Computed values

With PBE0-D3(BJ) on r2SCAN+rVV10 geometries, we obtain for one H2O molecule in non-crystalline HfAl2O5 (min.-energy site, 1 cell, d(center–nearest atom) = 1.98 Å in pristine glass, min. contact d(H···O) = 1.50 Å) (remark: not checked against measurements; a learned potential made the glass; for the intact gas, which may also react with the glass) an energy of solution from the gas phase (negative if energetically favourable) of -0.91 eV.
With r²SCAN, we obtain for a Zn atom (with a share of the trapped electrons; neighbours O at 1.91, 1.97 and 2.32 Å; nearest metal Zn at 2.48 Å; 4.25 Å from the defect) at interstitial H (charge -1; as a hydroxyl; nearest metals Zn at 2.4 Å, Zn at 2.5 Å, In at 2.6 Å, Zn at 2.7 Å and In at 2.9 Å) in amorphous ternary oxide containing indium and zinc in a mole ratio of 1 to 5 (remark: such values missed their lab check; a learned potential made the glass; it may ionize in a larger cell; metals trap two of the electrons, and in HSE06 such forms are almost never as stable as charge +1) a C_Q(⁶⁷Zn) of 32.3 MHz and an electric-field-gradient (EFG) asymmetry η of 0.37.